DFT-r2SCAN run on rhombohedral Nb2GaC (space group R3m, no. 160), (0001)-oriented surface, top layer Ga, then Nb and C finished: workfunction = 4.31 eV
DFT-HSE06 run on monoclinic MoSi2O6 (space group C2/c, no. 15), (110)-oriented surface, top layer O, then MoO, from the bulk band edges finished: ionisation energy = 5.71 eV
DFT-r2SCAN run on orthorhombic ZnBe2S3 (space group Fdd2, no. 43), (010)-oriented surface, top layer ZnBeS2, then S finished: surface formation energy = 0.62 J/m²
DFT-HSE06 run on c-In2O3, tin–fluorine complex (Sn_In–F_i) (remark: F_i can rearrange into a lower defect) finished: complex binding energy (energy released on pairing) for Fermi level in the middle of the gap = 0.45 eV, complex binding energy (energy released on pairing) for Fermi level at the conduction band minimum = 0.45 eV, complex binding energy (energy released on pairing) for neutral defects = 2.06 eV